Calculated properties

We ran r²SCAN+rVV10 on Sr4AsP2 (I-42d) and found that its mean Bader charge (Sr) is 1.39 e, its mean Bader charge (As) is -1.80 e and its mean Bader charge (P) is -1.87 e.
When Rb2PbPdF6 (Fm-3m) is calculated with r²SCAN shifted to the HSE06 gap, the onset of direct absorption at 10 per μm is 3.40 eV, the direct absorption at 589 nm is 0.00 per μm and the efficiency of an ideal solar cell 0.5 μm thick by direct absorption is 2.7 %.
We ran r²SCAN+rVV10 on C10H8Cl2Cu2N2 (P-1) and found that its hole mass (at 6° from [11−1]) is 45 m_e.
When K2YF5 (Pnma) is calculated with r2SCAN, the electrons per atom (filled shells, K 3p) is 6.0, the band centre from the valence band top (filled shells, K 3p) is -9.23 eV, the electrons per atom (filled shells, Y 4d) is 1.0, the band centre from the valence band top (filled shells, Y 4d) is -1.80 eV, the electrons per atom (filled shells, F 2p) is 5.7 and the band centre from the valence band top (filled shells, F 2p) is -0.97 eV.